First-principles data

| Formula | Space group | Case | Theory | Result |
|---|---|---|---|---|
| Cr2RuIr9 intermetallic | P4/mmm | - | DFT-r2SCAN | average Bader charge of Cr 1.14 e; average Bader charge of Ru 0.40 e; average Bader charge of Ir -0.30 e |
| NiZn2Ga | P63/mmc | - | DFT-r2SCAN | mean interband ε″ (800–2500 nm) 11 |
| Rb3U2Ge2O11 | P21/c | - | r²SCAN+U shifted to the HSE06 gap | long-wavelength limit of the optical refractive index n∞ 1.75; high-frequency dielectric constant ε∞ 3.06; n(589 nm) 1.78; zero-frequency electronic birefringence Δn(0) 0.046; Δn at 589 nm 0.054; V-number 37 |
| MgHfIrPt | F-43m | - | DFT-r2SCAN | unscreened plasma frequency 6.20 eV; rms Fermi velocity ⟨v_F²⟩^(1/2) 7.66 ×10⁵ m/s; ρ0 × λ 10.1 ×10⁻¹⁶ Ω m² |
| RbCuSe4 (rubidium copper selenide) | P212121 | - | r²SCAN+rVV10 | rubidium electric field gradient (Vzz) -2.40 ×10²¹ V/m²; asymmetry parameter η of the Rb EFG tensor 0.45; magnitude of CQ(Rb) 7.76 MHz; highest-frequency Rb NQR line 4.01 MHz; copper electric field gradient (Vzz) -2.41 ×10²¹ V/m²; asymmetry parameter η of the Cu EFG tensor 0.48 |
| Ta6NbPd intermetallic | Cmmm | - | DFT-r2SCAN | number of 5d electrons per tantalum atom in filled states 4.0; band center ε_5d − EF of occupied Ta states -1.89 eV; number of 4d electrons per niobium atom in filled states 4.4; band center ε_4d − EF of occupied Nb states -1.81 eV; number of 4d electrons per palladium atom in filled states 9.0; band center ε_4d − EF of occupied Pd states -4.10 eV |
| MgRuIn2 intermetallic | Cmcm | - | DFT-r2SCAN | 400–700 nm absorption cross section per volume of a sphere in water in the small-particle limit 14 μm²/μm³; 700–1350 nm absorption cross section per volume of a sphere in water in the small-particle limit 4.4 μm²/μm³ |
| USnF6 (uranium tin fluoride) | P2/c | - | r²SCAN+rVV10 shifted to the HSE06 gap | absorption threshold for vertical transitions at α = 1 μm⁻¹ 3.73 eV; calculated excess of the optical onset over the energy gap 0.41 eV; absorption threshold for vertical transitions at α = 10 μm⁻¹ 5.80 eV; α_dir(589 nm) 0.00 per μm; limiting efficiency of a 0.5-micrometre-thick solar cell based on the direct absorption spectrum 1.0 % |
| Sr2CrHfO6 (strontium chromium hafnium oxide) | I4/m | - | r²SCAN+U | linear pressure coefficient of Eg 2.7 meV/GPa; calculated hydrostatic deformation potential of the gap (dE_g/dlnV) -0.48 eV; calculated dE_g^dir/d ln V -0.48 eV; d ln μ/d ln V of the magnetic moment μ 0.45; bulk modulus (K) 177 GPa |
| PbPdP2O7 | Pnma | - | DFT-r2SCAN | stiffness coefficient c44 22.5 GPa; stiffness coefficient c55 41.7 GPa; stiffness coefficient c66 20.6 GPa |
| FrReF8 | P4/nmm | - | r²SCAN shifted to the HSE06 gap+SOC | real part of the refractive index at 589 nm with the electric field perpendicular to c 1.70; refractive index n in the crystallographic c direction at λ = 589 nm 1.67 |
| CeCu4Al8 intermetallic | I4/mmm | - | DFT-r2SCAN | Ce 5d projected DOS at the Fermi level (states/eV per Ce atom) 0.45; Ce 4f projected DOS at the Fermi level (states/eV per Ce atom) 0.83; Cu 3d projected DOS at the Fermi level (states/eV per Cu atom) 0.068; Al 3p projected DOS at the Fermi level (states/eV per Al atom) 0.16 |
| CaMn2HfO6 (calcium manganese hafnium oxide) | R3 | - | r²SCAN+U | volume per atom 11.6 Å^3/atom |
| perovskite F3PdRb | - | - | DFT-r2SCAN | maximum spin moment within an atomic sphere 1.22 Bohr magnetons |
| AcCuZnP2 (actinium copper zinc phosphide) | P3m1 | - | DFT-HSE06 | calculated minimum direct band gap 1.28 eV; calculated fundamental gap including spin–orbit effects 0.59 eV; calculated direct gap Eg,dir with spin-orbit coupling included 1.26 eV |
| Cr3I7Te | P3m1 | - | r²SCAN+U+rVV10 | ΔEf -0.52 eV per atom |
| F2Li3MnO8P2V | P-1 | - | DFT-HSE06 | calculated band gap 2.75 eV |
| LaPt2Ag2 intermetallic | I4/mmm | - | DFT-r2SCAN | ε2 at 0.5 eV excluding the intraband (Drude) term 34; ε2 at 0.75 eV excluding the intraband (Drude) term 29; ε2 at 1 eV excluding the intraband (Drude) term 19; ε2 at 1.25 eV excluding the intraband (Drude) term 17; ε2 at 1.5 eV excluding the intraband (Drude) term 14; ε2 at 2 eV excluding the intraband (Drude) term 18 |
| Rb3SnS3 | C2/m | - | r²SCAN+rVV10 shifted to the HSE06 gap | long-wavelength limit of the optical refractive index n∞ 1.99; high-frequency dielectric constant ε∞ 3.95; n(589 nm) 2.09; zero-frequency electronic birefringence Δn(0) 0.024; Δn at 589 nm 0.017; V-number 12 |
| ZrNiSb | P-6m2 | - | DFT-r2SCAN | magnitude of CQ(Ni) 11.9 MHz; highest-frequency Ni NQR line 5.95 MHz; antimony electric field gradient (Vzz) 2.22 ×10²¹ V/m²; asymmetry parameter η of the Sb EFG tensor 0.00; magnitude of CQ(Sb) 29.1 MHz; highest-frequency Sb NQR line 8.74 MHz |
| Cs2Pu3O6 (cesium plutonium oxide) | C2/m | - | DFT-r2SCAN | saturation magnetization 0.70 T; spin polarization at the Fermi level 100 % |
| Cs2MnS2 (cesium manganese sulfide) | Ibam | - | r²SCAN+rVV10 | stiffness coefficient c44 0.9 GPa; stiffness coefficient c55 16.4 GPa; stiffness coefficient c66 2.3 GPa |
| AgHgPS3 | Cc | - | DFT-HSE06 | calculated band gap 2.00 eV |
| BaU2N4 (barium uranium nitride) | Fd-3m | - | DFT-HSE06 | calculated band gap 2.32 eV |
| Tl5BiF8 (thallium bismuth fluoride) | R-3m | - | DFT-r2SCAN | average Bader charge of Tl 0.85 e; average Bader charge of Bi 2.21 e; average Bader charge of F -0.81 e |
| HfZr3S8 | R-3m | - | r²SCAN+rVV10 | calculated band gap 1.10 eV |
| Ca2MgZn3Ga4 | P-4m2 | - | DFT-r2SCAN | ε2 at 0.5 eV excluding the intraband (Drude) term 35; ε2 at 0.75 eV excluding the intraband (Drude) term 24; ε2 at 1 eV excluding the intraband (Drude) term 15; ε2 at 1.25 eV excluding the intraband (Drude) term 14; ε2 at 1.5 eV excluding the intraband (Drude) term 17; ε2 at 2 eV excluding the intraband (Drude) term 19 |
| Sr6Co3FeO12 | C2 | - | r²SCAN+U | magnetic moment at the Fe site 3.88 Bohr magnetons |
| Zr2ZnB2 (zirconium zinc boride) | Cmmm | - | DFT-r2SCAN | average volume of zirconium atoms by Bader partitioning 13.6 Å^3; average volume of zinc atoms by Bader partitioning 18.7 Å^3; average volume of boron atoms by Bader partitioning 11.0 Å^3 |
| Ni5PdTe12 (nickel palladium telluride) | C2/m | - | r²SCAN+rVV10 | volume per atom 23.7 Å^3/atom |
| SnIrSe4 (tin iridium selenide) | C2/m | 119Sn Mössbauer resonance | r²SCAN+rVV10 | Sn isomer shift relative to CaSnO3 or SnO2 1.83 mm/s; quadrupolar splitting for Sn 0.62 mm/s; tin electric field gradient (Vzz) -7.12 ×10²¹ V/m²; asymmetry parameter η of the Sn EFG tensor 0.52 |
| LiPaF6 (lithium protactinium fluoride) | R-3 | - | DFT-r2SCAN | lithium electric field gradient (Vzz) -0.008 ×10²¹ V/m²; asymmetry parameter η of the Li EFG tensor 0.00; magnitude of CQ(Li) 0.0081 MHz; highest-frequency Li NQR line 0.0041 MHz; protactinium electric field gradient (Vzz) -2.22 ×10²¹ V/m²; asymmetry parameter η of the Pa EFG tensor 0.00 |